Computed values

When Ba$_2$CuBr$_6$ in No. 139 is calculated with r2SCAN, the ΔE$_f$ is -1.89 eV atom⁻¹. We ran PBEsol on WMoO$_5$ in No. 51 and found that its ΔE$_f$ is -2.00 eV atom⁻¹. We ran MACE-MPA-0 (machine-learned potential) on Cu4P6N12O in I-43m and found that its ΔE$_f$ is -0.25 eV atom⁻¹. We ran PET-OMat-S (machine-learned potential) on Sc3Ag2 in I4/mmm and found that its ΔE$_f$ is -0.16 eV atom⁻¹. When CoPt$_5$ in No. 38 is calculated with PBEsol, the ΔE$_f$ is 0.03 eV atom⁻¹. We ran r2SCAN on Na$_2$NiS$_2$ in No. 72 (remark: not the ground state; doubtful) and found that its ΔE$_f$ is -0.93 eV atom⁻¹. We ran LDA on C$_5$FeSe$_5$ in No. 15 and found that its ΔE$_f$ is 1.18 eV atom⁻¹. When CsTmS$_2$ in No. 194 is calculated with PBEsol, the ΔE$_f$ is -1.70 eV atom⁻¹. We ran r2SCAN on Cu3SbTe4 in P-43m and found that its ΔE$_f$ is -0.10 eV atom⁻¹. When NbSn$_2$S$_6$ in No. 162 is calculated with r2SCAN+rVV10, the ΔE$_f$ is -0.74 eV atom⁻¹. When AgCuHgSnTe4 in I-4 is calculated with rMS-RPBEl (remark: doubtful: it includes the strain energy of another functional's geometry), the ΔE$_f$ is -0.16 eV atom⁻¹. When Al3GaNPAs2 in Cm is calculated with PET-OMAD-S+D3(BJ) (machine-learned potential), the ΔE$_f$ is -0.49 eV atom⁻¹. We ran optB86b-vdW on Sr$_2$PtHg in No. 160 (remark: doubtful: it includes the strain energy of another functional's geometry) and found that its ΔE$_f$ is -0.50 eV atom⁻¹. We ran PBEsol on WNi$_7$ in No. 225 and found that its ΔE$_f$ is 0.00 eV atom⁻¹. We ran r2SCAN on ScCu$_5$ in No. 216 and found that its ΔE$_f$ is -0.17 eV atom⁻¹. When KAgO$_2$ in No. 63 is calculated with vdW-DF2 (remark: doubtful: it relaxed to a cell whose proportions differ from the given one's by over 8%), the ΔE$_f$ is -0.96 eV atom⁻¹. When Cd$_2$GeSe$_4$ in No. 39 is calculated with MACE-MPA-0 (machine-learned potential), the ΔE$_f$ is -0.41 eV atom⁻¹. We ran HSE06 on MoSi2 in P4/mmm (remark: doubtful: it includes the strain energy of another functional's geometry) and found that its ΔE$_f$ is -0.08 eV atom⁻¹. Experimentally, MoSi2 (I4/mmm) has a formation enthalpy of -31.48 kcal/mol (298 K). We ran LAK on Zr$_4$TaN$_4$ in No. 87 (remark: doubtful: it includes the strain energy of another functional's geometry) and found that its ΔE$_f$ is -1.56 eV atom⁻¹. When C$_3$H$_6$WN$_2$O$_6$ in No. 11 is calculated with HSE06 (remark: doubtful: it includes the strain energy of another functional's geometry), the ΔE$_f$ is -0.54 eV atom⁻¹. When NbHfPt$_2$Te$_8$ in No. 12 is calculated with r2SCAN+SOC (remark: doubtful: it includes the strain energy of another functional's geometry), the ΔE$_f$ is -0.54 eV atom⁻¹. When Al$_3$In$_3$P$_2$As$_3$Sb in No. 25 is calculated with MS2 (remark: doubtful: it includes the strain energy of another functional's geometry), the ΔE$_f$ is -0.36 eV atom⁻¹. We ran r2SCAN+D3(BJ) on K$_3$TeO$_3$F$_3$ in No. 146 (remark: doubtful: it includes the strain energy of another functional's geometry) and found that its ΔE$_f$ is -2.23 eV atom⁻¹. We ran optPBE-vdW on Zr2TiCu3 in P4/mmm (remark: doubtful: it includes the strain energy of another functional's geometry) and found that its ΔE$_f$ is -0.10 eV atom⁻¹.